Calculated properties

## Pd₃AuSn, (001)-oriented film, about 9 Å thick (on the ordered crystal's own axes), with Ag for the outermost Sn
HSE06 results
vacuum work function: 5.0 eV

## monoclinic Ba₂HfTe₄ (P2₁/m, #11), substitutional Sc on the Hf site (Sc_Hf), 1 in 4
PBEsol results
remark: doubtful
substitution energy: -0.3 eV

## orthorhombic Sc₂Ni₂Si (Immm, #71), (100) face, 5.8 Å film
HSE06 results
vacuum work function: 4.0 eV

## CoPt, (001)-oriented film, about 7 Å thick, with Rh for the outermost Pt
PBEsol results
remark: doubtful
DOS within ~0.2 eV of EF: 1.570 states/eV per atom

## tetragonal YRu₂GeP (I4mm, #107), neutral Ge-site vacancy (V_Ge), 25-atom cell, from the pure elements
HSE06 results
remark: doubtful: it includes the strain energy of another functional's geometry
energy of formation: 4.3 eV

## tetragonal FeMoO₄Cl (P4/nmm, #129), ultrathin sheet, 2 layers
r2SCAN+rVV10 results
remark: not the ground state
magnetic moment per atom: 0.7 μB/atom

## Sr3ZnN (Pm-3m)
PBEsol results
DOS within ~0.4 eV of EF: 0.759 states/eV per atom

## tetragonal Mo₃B₂ (P4/mbm, #127)
r²SCAN results
lattice parameter a: 6.012 Å
lattice parameter c: 3.155 Å
lab value: a = 6, c = 3.15 Å (U3Si2 type)